Computed values

crystal	system	method	remark	result
dissociation of adsorbed Al(N(CH$_3$)$_2$)2(Cp) into Al(N(CH$_3$)$_2$)2 and Cp, both adsorbed, on Al-terminated NiAl(100)	-	RPBE//rev-vdW-DF2	an adsorbate's ring lies on the surface, and has nearly left its metal	transition-state energy relative to the adsorbed reactant 0.69 eV
reaction MoI* → Mo* + I* on Mo/Si-terminated tetragonal MoSi2(110)	-	optB88-vdW//rev-vdW-DF2	the same calculation in rev-vdW-DF2 missed its lab check	transition-state energy relative to the adsorbed reactant 0.69 eV
RhCl(PF3)2* → RhCl(PF3)* + PF3* on Rh(111) precovered with 23.5 B atoms/nm²	1.57 nm² of surface per periodic cell	RPBE//rev-vdW-DF2	the surface itself rearranges; a bond is so stretched that an adsorbate may be little more than its pieces; the layer rearranges into a higher form than its reference, and a lower one may exist; it may split as it lands; the layer has a lower arrangement that the search missed; the barrier may be far too high, as the path may not begin at the reactant's lowest pose; the search may have missed a lower arrangement of the layer	transition-state energy relative to the adsorbed reactant 0.97 eV
surface reaction HCHO* → CH$_2$* + O* over Mo(110) in the presence of 2.3 adsorbed acac groups per nm²	1.75 nm² cell, acac: acetylacetonate	RPBE//rev-vdW-DF2	the layer has a lower arrangement that the search missed	transition-state energy relative to the adsorbed reactant 0.55 eV
SiClN(CH$_3$)$_2$* → SiN(CH$_3$)$_2$* + Cl* on Co/Si-terminated CoSi$_2$(110)	-	optB88-vdW//rev-vdW-DF2	the same calculation in rev-vdW-DF2 missed its lab check	transition-state energy relative to the adsorbed reactant 0.38 eV
the reaction Al(acac)(CH3)* → Al(acac)* + CH3* on Al/Cu-terminated θ-CuAl2(101)	acac: acetylacetonate	r2SCAN+rVV10//rev-vdW-DF2	the same calculation in rev-vdW-DF2 missed its lab check	transition-state energy relative to the adsorbed reactant 0.86 eV
AlClI$_2$_ads → AlI$_2$_ads + Cl_ads on aluminum-terminated Ni$_2$Al$_3$(10-11)	-	rev-vdW-DF2	this method missed its lab check	transition-state energy relative to the adsorbed reactant 0.43 eV; TS energy vs. gas-phase reactant -2.43 eV
cyclo[CH$_2$CH$_2$CH$_2$CH$_2$CH$_2$CH$_2$CH$_2$CH$_2$]* + * → cyclo[CH$_2$CH$_2$CH$_2$CH$_2$CH$_2$CH$_2$CH$_2$CH]* + H* over Ir(100)	-	r2SCAN+rVV10//rev-vdW-DF2	the same calculation in rev-vdW-DF2 missed its lab check	transition-state energy relative to the adsorbed reactant 0.37 eV; TS energy vs. gas-phase reactant -0.73 eV
reaction AlCpI2* → AlI2* + (Cp)* on Al-terminated D023-ZrAl3(110)	-	r2SCAN+rVV10//rev-vdW-DF2	the same calculation in rev-vdW-DF2 missed its lab check	transition-state energy relative to the adsorbed reactant 0.43 eV; TS energy vs. gas-phase reactant -2.00 eV
reaction Ru(CH2CHCHCH2)(PhEt)* → Ru(CH2CHCHCH)(PhEt)* + H* on Ru(0001) precovered with 7.5 O per nm²	1.59 nm² cell, PhEt: ethylbenzene	RPBE//rev-vdW-DF2	an adsorbate's ring lies on the surface, and has nearly left its metal; an adsorbed state may be short-lived; the barrier may be far too high, as the path may not begin at the reactant's lowest pose; the reactant is unbound in this method, so this means little	transition-state energy relative to the adsorbed reactant 1.00 eV
Si$_2$Cl$_6$* dissociating to SiCl$_2$SiCl$_3$* + Cl* on Ni/Si-terminated NiSi(111) at 1.9 Me-amd/nm²	1.54 nm² cell, Me-amd: N,N'-dimethylacetamidinate	RPBE//rev-vdW-DF2	the search may have missed a lower arrangement of the layer; the reactant is unbound in this method, so this means little	transition-state energy relative to the adsorbed reactant 0.88 eV
the reaction Ti(CH3)Cl3* → TiCl3* + CH3* on Si-terminated C49-TiSi2(021) (axes a < c < b)	-	r2SCAN+rVV10//rev-vdW-DF2	the same calculation in rev-vdW-DF2 missed its lab check; an adsorbed state has a lower form, perhaps behind a barrier; DFT didn't follow the whole path	transition-state energy relative to the adsorbed reactant 0.43 eV